At the r2SCAN+rVV10 level, the ligand transfer Cl* + Zn(C2H5)2 → C2H5* + ZnCl(C2H5), which hands C2H5 to a top Pd atom (originally bonded to 4 Cl) on (110)-oriented α-PdCl<sub>2</sub> (1.55 nm² surface cell) shows a C-Pd distance at the transition state (a bond that the reaction forms) of 2.69 Å, a Zn-Cl distance at the transition state (a bond that the reaction forms) of 2.72 Å, a Zn-C distance at the transition state (a bond that the reaction breaks) of 1.99 Å, a Cl-Pd distance at the transition state (a bond that the reaction breaks) of 2.84 Å and a lower bound on the transition state's imaginary frequency of 83 cm-1.

At the r2SCAN+rVV10 level, wurtzite AlN in which Si replaces 8.33% of the cations and C replaces 8.33% of the anions (stress-free, one Al<sub>44</sub>Si<sub>4</sub>C<sub>4</sub>N<sub>44</sub> SQS, homogeneous ferroelectric reversal along the path through the layered-hexagonal nonpolar reference) (remark: not checked against measurements) shows a switching barrier of 273.3 meV per formula unit, an energy of the reversed state relative to the start, with the dopants left in place of 17.1 meV per formula unit and a spontaneous polarization (half the charge switched along c) of 138.3 μC/cm².

At the r2SCAN+rVV10//rev-vdW-DF2 level, HCO on C<sub>6</sub>H<sub>6</sub>-precovered Mo(321) (1.2 C<sub>6</sub>H<sub>6</sub>/nm²) (surface cell area 1.67 nm²) (remark: the same calculation in rev-vdW-DF2 missed its lab check on clean surfaces; the clean surface's cell may differ in width) shows a change in adsorption energy from the clean surface (positive if weaker) of 0.00 eV.

At the CCSD(T)//ωB97X-D3(BJ) level, gaseous OsO3F2 (name: difluorotrioxoosmium) (remark: not checked against measurements; a large triples correction; spin-contaminated) shows an anion vertical detachment energy of 3.84 eV.